Computed values

[r2SCAN+U] Mg2CoFe3O6 in C2/m: net spin moment = 0.00 μB/atom